Computed values

- Pt2MnAl (I4/mmm), (112) surface: DFT-r2SCAN E<sub>vac</sub> − E<sub>F</sub> 4.77 eV
- FeB7As8O32 (I-4): r²SCAN+U volume per atom 11.9 Å³/atom
- Al<sub>3</sub>VO<sub>6</sub> (#15): r²SCAN+U maximum on-site magnetic moment 1.49 μB, magnetization 0.00 T, energy change from FM to the most stable non-FM ordering -67 meV per magnetic atom
- La<sub>2</sub>Ni<sub>5</sub>P<sub>5</sub> (#139): DFT-r2SCAN net magnetization 0.00 μB per atom
- Zn<sub>2</sub>Sc<sub>3</sub>In<sub>5</sub>Sn<sub>2</sub>O<sub>18</sub> (#143): DFT-r2SCAN calculated smallest direct band-gap energy E<sub>g</sub>,dir 2.87 eV
- La<sub>2</sub>Zr<sub>2</sub>O<sub>7</sub> (#227), (211) slab: DFT-r2SCAN electron affinity (semilocal DFT) 1.04 eV, ionization potential (semilocal DFT) 5.65 eV
- Tl<sub>2</sub>GaCl<sub>9</sub> (#20): DFT-r2SCAN shear modulus μ 2 GPa, Young's modulus 6 GPa
- WRh<sub>4</sub>Zn<sub>3</sub> (#123): DFT-r2SCAN net magnetization 0.00 μB per atom
- La<sub>2</sub>O<sub>2</sub>(CN<sub>2</sub>) (#64), (311) slab: HSE06, with the vacuum from r²SCAN HSE06 ionisation potential (IP) 5.58 eV, electron affinity (EA) from the HSE06 hybrid functional 0.74 eV
- Sn4SbTe2 (R3m): DFT-r2SCAN density 5.93 g/cm³, decomposition energy (negative if stable) 28 meV/atom, energy of cohesion 3.00 eV atom⁻¹, density of states at the Fermi level 0.08 per eV per atom
- Y<sub>10</sub>Ga<sub>2</sub>TeS<sub>7</sub> (#6): DFT-PBEsol bulk elastic modulus 85 GPa
- Mg6AsPN2 (Imm2), Se on As's site: a hydrogen-like model (on r²SCAN+rVV10's band mass) (remark: a hydrogen-like estimate) E<sub>C</sub> − E<sub>D</sub> 0.01 eV, deepest defect energy level (above the VBM or below the CBM, whichever is closer) 0.01 eV
- TiNbMn<sub>2</sub>Si<sub>2</sub> (#31): DFT-r2SCAN net magnetization 0.75 μB per atom
- Hf<sub>3</sub>W<sub>2</sub>NiCu<sub>3</sub> (#107): DFT-r2SCAN ΔH<sub>f</sub> -0.18 eV atom⁻¹
- Y<sub>11</sub>AgNb<sub>3</sub>ReO<sub>28</sub> (#1), (122) slab: DFT-r2SCAN surface energy γ 0.85 J/m2
- LiPt<sub>2</sub>Cu<sub>3</sub> (#47), (113) slab: DFT-r2SCAN r2SCAN molecular adsorption energy of H<sub>2</sub>O -0.63 eV